Q: What does r²SCAN give for CsSn (space group I-4)?
A: The net magnetization is 0.00 μ_B/atom.

Q: What does r²SCAN give for EuSF (space group P4/nmm)?
A: The net magnetization is 2.00 μ_B/atom.

Q: What does r²SCAN give for Ca3MnSnTe2 (space group P4/nmm)?
A: The net magnetization is 0.00 μ_B/atom.

Task: estimate the PBE result for Cs3EuBr3Cl2 (space group Pc).
Answer: net magnetization 0.78 μ_B/atom

Task: estimate the PBE result for Na5InO4 (space group Pmmn).
Answer: net magnetization 0.00 μ_B/atom

Q: What does r²SCAN give for ScTiFe3Al (space group P6_3mc)?
A: The net magnetization is 0.64 μ_B/atom.

Q: What does PBE give for zinc tungstate (ZnWO4) (space group P6_422)?
A: The net magnetization is 0.00 μ_B/atom.

Task: estimate the HSE06 result for RaBaPbTeO6 (space group P2_1/m).
Answer: net magnetization 0.00 μ_B/atom

Q: What does r²SCAN give for Ti2Nb4HgSn (space group Pmmm)?
A: The net magnetization is 0.00 μ_B/atom.

Task: estimate the r²SCAN result for Zr2Fe3Al (space group P6_3/mmc).
Answer: net magnetization 0.00 μ_B/atom

Q: What does HSE06 give for trigonal magnesium arsenide?
A: The net magnetization is 0.00 μ_B/atom.

Q: What does r²SCAN give for Ba3CoS5 (space group I4/mcm)?
A: The net magnetization is 0.00 μ_B/atom.

Task: estimate the r2SCAN+rVV10 result for YC12I (space group P3).
Answer: net magnetization 0.00 μ_B/atom

Q: What does PBE give for RbCuS (space group Pnma)?
A: The net magnetization is 0.00 μ_B/atom.

Task: estimate the PBE result for aluminum niobate (AlNbO4) (space group F-43m).
Answer: net magnetization 0.00 μ_B/atom

Q: What does r²SCAN give for VRe (space group Pm-3m)?
A: The net magnetization is 0.00 μ_B/atom.

Q: What does r2SCAN+rVV10 give for CaAuAs (space group P6_3/mmc)?
A: The net magnetization is 0.00 μ_B/atom.

Q: What does r²SCAN give for CoCu2Be2 (space group I4/mmm)?
A: The net magnetization is 0.00 μ_B/atom.

Task: estimate the r2SCAN+U result for Li2CuFeO4 (space group P2_1/m).
Answer: net magnetization 0.38 μ_B/atom

Task: estimate the PBE result for KIrCd3 (space group Pm-3m).
Answer: net magnetization 0.00 μ_B/atom

Q: What does r2SCAN+rVV10 give for CaPt2As (space group P63/mmc)?
A: The net magnetization is 0.00 μ_B/atom.

Task: estimate the r2SCAN+U result for MgNiMnO4 (space group P4_122).
Answer: net magnetization 0.14 μ_B/atom

Q: What does r²SCAN give for In4PbBi5 (space group P3m1)?
A: The net magnetization is 0.00 μ_B/atom.

Task: estimate the r²SCAN result for LiFePd2 (space group Fm-3m).
Answer: net magnetization 0.97 μ_B/atom